Computed values

[PBEsol ΔSCF on r2SCAN+rVV10 geometries] clean Mo(110), surface Mo atom (bonded to 10 Mo, and to Ti of the adsorbate; level with the adsorbate-free surface's top heavy atom; one of 2 alike) beside the adsorbed product of the step Ti(NMe2)4 → Ti(NMe2)3* + NMe2*, surface coverage 0.89 nm⁻² (remark: its lab check passed, but had no case like this; the product may have lower forms): Mo 3d5/2 BE (vs. EF, one-point calibration to experiment) = 227.57 eV, ΔBE(Mo 3d5/2) vs. the substrate peak = -0.33 eV